We ran MACE-MPA-0 (machine-learned potential) on TiSc2O3 (P-3m1) and found that its compression modulus is 198 GPa.
When Ba4Mg3Cd (P4/mmm) is calculated with HSE06, the compression modulus is 17 GPa.
When Ta2LiNaS4 (P-3m1) is calculated with PET-OMAD-S (machine-learned potential), the compression modulus is 81 GPa.
When Mn5Sn2Si (Cmmm) is calculated with PET-OMat-S (machine-learned potential), the compression modulus is 153 GPa.
When PdSe (P63/mmc) is calculated with PBEsol, the compression modulus is 133 GPa.
When Pd2Nb3 (I4/mmm) is calculated with PET-OMAD-S (machine-learned potential), the compression modulus is 195 GPa.
We ran Stillinger-Weber (force field) on CdHg5S3Se3 (P3m1) and found that its compression modulus is 59 GPa.
We ran r2SCAN on FeMn7 (Fm-3m) and found that its compression modulus is 293 GPa.
When Ni3ZnS4 (P-43m) is calculated with PET-OMat-S (machine-learned potential), the compression modulus is 41 GPa.
When BeCs4As2 (R-3m) is calculated with SevenNet-0 (machine-learned potential), the compression modulus is 14 GPa.
When Cr2O (Pbcn) is calculated with PBEsol, the compression modulus is 280 GPa.
We ran PET-MAD-S 1.6 (machine-learned potential) on SnIn2F6 (Fm-3m) and found that its compression modulus is 25 GPa.
We ran PBEsol on Y2MnNi4P3 (P-4m2) and found that its compression modulus is 157 GPa.
When Ta7Mo (I4/mmm) is calculated with EAM (force field), the compression modulus is 198 GPa.
We ran PET-OMat-S (machine-learned potential) on Au3Ag5 (Amm2) and found that its compression modulus is 104 GPa.
When In3AuZr2 (R-3m) is calculated with PET-OMat-S (machine-learned potential), the compression modulus is 100 GPa.
When NbAl2Hf2N5 (R-3m) is calculated with PET-OMat-S (machine-learned potential), the compression modulus is 241 GPa.
We ran MACE-MPA-0 (machine-learned potential) on HfZrNi4 (P-3m1) and found that its compression modulus is 166 GPa.
When C4H7N3Se2 (P2_1/c) is calculated with rVV10, the compression modulus is 11 GPa.
When In2PAs (P-4m2) is calculated with PET-MAD-S 1.6 (machine-learned potential), the compression modulus is 60 GPa.
We ran r2SCAN on Au3NO3Se (R3c) and found that its compression modulus is 59 GPa.
We ran MACE-MPA-0 (machine-learned potential) on TiAgCu4Co2 (Pmm2) and found that its compression modulus is 129 GPa.
When InCoZrMg (F-43m) is calculated with LDA, the compression modulus is 127 GPa.
When Ag7Ru (I4/mmm) is calculated with r2SCAN, the compression modulus is 110 GPa.
When Al4NPAs2 (P-4m2) is calculated with r2SCAN, the compression modulus is 98 GPa.
When Ir3Au (R-3m) is calculated with PET-OMat-S (machine-learned potential), the compression modulus is 257 GPa.
We ran PBEsol on PtHfO4 (I4_1md) and found that its compression modulus is 240 GPa.
When AuAgK2Te2 (P-6m2) is calculated with PBEsol, the compression modulus is 30 GPa.
When BiPbAg4 (F-43m) is calculated with SevenNet-l3i5 (machine-learned potential), the compression modulus is 65 GPa.
When WLi3O3H3 (R3) is calculated with PBEsol, the compression modulus is 49 GPa.
When SbB3N2P2 (P3m1) is calculated with MACE-MPA-0 (machine-learned potential) (remark: doubtful: it relaxed to a cell whose proportions differ from the given one's by over 8%), the compression modulus is 75 GPa.
We ran r2SCAN on MoPd5Si4 (P4/mmm) and found that its compression modulus is 187 GPa.